Simulation summary

Crystal	Symmetry	Case	Method	Remark	Result
pristine Ru(0001)	-	reaction HfCp(NMe2)3 → C11H22HfN3* + H* (by C-H scission; HfCp(NMe2)3 = (cyclopentadienyl)tris(dimethylamido)hafnium) at a full inhibitor layer of butanethiol (bound by BuSH → C4H9S* + ½ H2; 5.7 per nm²), less one molecule per cell,, supercell area 1.57 nm², p_gas = 10 Pa	transition-state theory on r²SCAN+rVV10	not checked against measurements; a higher saddle may lie on the way; a product has no bond to the surface, and might desorb; an unconfirmed saddle; with estimated vibrations	base-10 logarithm of the reverse rate coefficient in s⁻¹ at 250 °C -0.4
α-cristobalite SiO2(101) with a single-silanol density of 4.9 nm⁻²	-	band of the torsion of OH bonded to Si (2 modes per cell) at the reacting site after the step O-SiH2I* + H2O → O-SiH2(OH)* + HI (earlier: SiH2I2 binds at O-H and loses I as HI), lateral cell size 1.6 nm²	r²SCAN+rVV10	such values missed their lab check in r2SCAN+rVV10; the product may have lower forms; less sure, as it couples to atoms that were held	intensity-weighted band centre (harmonic) 615 cm-1; harmonic wavenumber with deuterium substituted for hydrogen 455 cm-1
atomic iodine on Al-terminated gamma-TiAl(110)	-	simulation cell of 1.37 nm² in the surface plane	r²SCAN+rVV10//rev-vdW-DF2	not checked against measurements; the slab's lower magnetic state isn't used	mean reaction energy per adsorbate for forming the adlayer from I2(g), at 0.7 nm⁻² -1.56 eV; mean reaction energy per adsorbate for forming the adlayer from I2(g), at 2.2 nm⁻² -1.57 eV; mean reaction energy per adsorbate for forming the adlayer from I2(g), at 3.7 nm⁻² -1.58 eV
SiH4 adsorbed on bare WC(0001), ending in W	-	coverage 1.14 per nm², reacted: split into SiH3 (on W) and H (on W), 1 Si-H bond opened	RPBE	the same calculation in r2SCAN+rVV10 missed its lab check; other products may be lower	reactive adsorption energy relative to the gas-phase molecule (negative = exothermic) -2.70 eV
amorphous InGaZnO_x (In/Ga/Zn molar ratio 1/1/2)	-	In atom (bonded to 5 O at 2.03 to 2.50 Å), sample 1, generated by quenching, no defect introduced	LAK on r²SCAN geometries	such values missed their lab check, which had only other elements; a learned potential made the glass	¹¹⁵In nuclear quadrupole coupling constant (C_Q) -205 MHz
cubic ruthenium monoaluminide (RuAl)	Pm-3m	substitutional Ge on the Al sublattice at an anti-phase boundary on (110), displacement vector 1/2[1-11], after lateral displacement from the ideal structure	RPBE on r²SCAN geometries	not checked against measurements	segregation energy at the site closest to the fault plane (negative = bound) 0.087 eV; E_seg at the most stable site near the fault, negative for binding 0.014 eV
dissociative electron attachment to gas-phase SiH2(SH) forming SH⁻ and SiH2	-	-	B2GP-PLYP-D3(BJ)//ωB97X-D3(BJ)	not checked against measurements	thermodynamic threshold (T = 0 K) 0.70 eV
gas-phase reaction SeI2 + H2O → SeI(OH) + HI	-	-	transition-state theory on PBE0-D3(BJ)	not checked against measurements; the barrier from the reactants' complex may be much higher	common logarithm of the pseudo-unimolecular rate constant in s⁻¹ at 200 °C with the co-reactant at 100 Pa -10.4; common logarithm of the pseudo-unimolecular rate constant in s⁻¹ at 300 °C with the co-reactant at 100 Pa -8.2; common logarithm of the pseudo-unimolecular rate constant in s⁻¹ at 400 °C with the co-reactant at 100 Pa -6.6